formula, symmetry, case, theory, remark, result, lab value
hexagonal ScRu₂, P6₃/mmc, -, SCAN, -, energy of formation -0.48 eV per atom, -
rhombohedral Mg₅Se₂Te₃, R3̄m, -, PET-MAD-S 1.6 (machine-learned potential), -, volume 23.9 Å³ per atom, -
rhombohedral In₃GaO₆, R3, (0001)-plane biaxial strain: -1%, PET-OMat-S (machine-learned potential), -, "energy relative to the unstrained cell 2.477 meV/atom; mean in-plane stress, positive in tension -3.251 GPa", -
orthorhombic MnCoPdNi, Pmmm, (100)-plane biaxial strain: -1%, PBE, -, net moment 1.53 μB per atom, -
SnSiO4, F-43m, -, PBE+U, -, shear modulus (Hill average) 21.85 GPa; Young's modulus (Hill average) 61.29 GPa; elastic constant C11 119.5 GPa; elastic constant C12 97.41 GPa; elastic constant C44 34.46 GPa, -
monoclinic Sn₃PbGe₄Si₄, Cm, "ε_[010] = -1%, uniaxial", r2SCAN, -, lattice constant a 13.84 Å; lattice constant b 4.138 Å; lattice constant c 11.94 Å; density 5.197 g/cm³; mean distance to the nearest neighbour 2.471 Å; shortest distance from Ge to its first shell of neighbours 2.383 Å, -
ScIn3Ga2As6, Cm, -, PBEsol, -, density 5.154 g/cm³; mean distance to the nearest neighbour 2.526 Å; lattice constant a 15.53 Å; lattice constant b 4.187 Å; lattice constant c 10.13 Å; β of the conventional cell 106.8 °, -
PdNiGe2, Pmn21, -, PBE, doubtful: it includes the strain energy of another functional's geometry, energy of formation -0.32 eV per atom, -
Pb2GeSiO8, P3m1, on the lattice of Sn2GeSiO8, PBEsol, -, theoretical band gap 0.33 eV, -
Ga5AlP4As2, Cm, -1.5% biaxial strain in the (100) plane, HSE06@PBE, -, theoretical band gap 1.94 eV, -
wurtzite CuCl, P63mc, -, PBE+D3(BJ), -, energy of formation -0.38 eV per atom, "CuCl (zincblende, F-43m): formation enthalpy = -134.7 kJ/mol (298 K)"
TaWC2, P4/mmm, +0.75% biaxial strain in the (001) plane, PBE, -, density of states within about 0.2 eV of the Fermi level 0.402 states/eV per atom; mean Fermi velocity 8.269 10⁵ m/s, -